Formula & Space group & System & Functional & Remark & Result \\
\hline
BaAgCuSe2 & Cmme & - & HSE06 & - & computed band gap 1.90 eV \\
WMo$_{2}$Ru$_{3}$(11-20) slab & P-6m2 & 6.9 Å film & HSE06 & - & computed band gap 0.00 eV \\
IrNi3Si2 & Pmc21 & - & PBEsol & - & density of states within about 0.4 eV of the Fermi level 0.325 states/eV per atom \\
CdZnS$_{2}$ & I-4m2 & substitutional indium impurity at the zinc site (In$_{Zn}$), 1 in 8 & AM05 & doubtful: it includes the strain energy of another functional's geometry & substitution energy 1.08 eV \\
Hf$_{5}$C$_{4}$N(1 0 0) slab & I4/m & 10.9 Å film & r2SCAN & - & mean distance to the nearest neighbour 2.212 Å; distance between the film's outermost nuclei 10.17 Å; shortest distance between two atoms 2.132 Å \\
Ir$_{4}$Zn$_{3}$Si & I4/mmm & neutral oxygen interstitial (O$_{i}$), 32-atom cell, from the pure elements & r2SCAN & - & formation energy 1.52 eV \\
AuAsTe(0 1 0) slab & Cm & 4.0 Å film & mBEEF & - & density of states within about 0.2 eV of the Fermi level 0.488 states/eV per atom \\
Mg$_{3}$Sc$_{2}$Au$_{2}$Zn & P-4m2 & neutral vacant scandium site (Va$_{Sc}$), 32-atom cell & PBEsol & - & density of states within about 0.4 eV of the Fermi level 0.563 states/eV per atom \\
FeSN & Pmn2$_{1}$ & - & PBEsol & - & mean distance from S to its nearest neighbour 1.689 Å \\
Zr$_{3}$IrN & Cmcm & - & r2SCAN & - & lattice constant a 3.328 Å; lattice constant b 11.51 Å; lattice constant c 8.854 Å \\
TaNb$_{14}$Sn & P4/mmm & neutral vacant niobium site (Va$_{Nb}$) (site 2 of 5), 32-atom cell & r2SCAN & - & density of states within about 0.4 eV of the Fermi level 1.026 states/eV per atom \\
Al$_{8}$IrNi$_{2}$Rh$_{4}$Ru & Imm2 & - & MACE-MPA-0 (machine-learned potential) & - & bulk modulus 200 GPa \\
Cs2CaCl2IBr & Cmcm & - & PBE0 & - & computed band gap 5.99 eV \\
RhNi3 & Pm-3m & (111) surface, 6.2 Å film & vdW-DF-cx & doubtful: it includes the strain energy of another functional's geometry & surface energy 2.60 J/m2 \\
HfPtGa$_{6}$ & R-3m & - & SevenNet-l3i5 (machine-learned potential) & doubtful: it relaxed to a cell whose proportions differ from the given one's by over 8% & shear modulus (Hill average) 15.70 GPa; Young's modulus (Hill average) 44.31 GPa; elastic constant C11 158.3 GPa; elastic constant C12 85.08 GPa; elastic constant C13 59.53 GPa; elastic constant C33 83.77 GPa \\
SrNiCu$_{2}$Ga$_{4}$(10-10) slab & R-3m & 3.6 Å film & r2SCAN & - & surface energy 1.13 J/m2 \\
CaLa$_{2}$RhS$_{5}$O & P1 & - & SevenNet-0 (machine-learned potential) & doubtful: the cell and its end members may not have kept one structure & energy of mixing from CaLa2RhO6 and CaLa2RhS6 in the R-3 structure -13.02 meV/atom \\
Sc$_{2}$Bi$_{2}$Sb$_{2}$Te$_{9}$ & Cm & two-dimensional (2D) nanosheet, 2 layers & r2SCAN+D3(BJ) & - & electron effective mass 0.72 m_e \\
grossite CaAl$_{4}$O$_{7}$ & - & substitutional carbon impurity at the oxygen site (C$_{O}$) (site 1 of 4), 1 in 28 & DD-r2SCANH & - & computed widest gap near the Fermi level 5.263 eV; computed gap between filled and empty levels 5.263 eV; net spin moment of the cell 2 μB; largest spin moment on one atom 1.073 μB \\
Ni$_{7}$SiAl$_{8}$ & Cmmm & middle pair & HSE06 & - & density of states within about 0.4 eV of the Fermi level 0.230 states/eV per atom \\
Ag$_{3}$In(1 0 0) slab & Pmmn & 9.4 Å film & PBEsol & - & density of states within about 0.2 eV of the Fermi level 0.368 states/eV per atom \\
MnGaGe & P4/nmm & substitutional aluminum impurity at the gallium site (Al$_{Ga}$), 1 in 8 & r2SCAN & - & substitution energy -0.09 eV \\
BaYSe$_{2}$F & P4/mmm & - & PBEsol & - & computed widest gap near the Fermi level 1.448 eV; computed gap between filled and empty levels 1.448 eV \\
PtPd$_{3}$Cu$_{3}$(10-11) slab & R-3 & 11.0 Å film & HSE06 & doubtful: it includes the strain energy of another functional's geometry & surface energy 1.68 J/m2 \\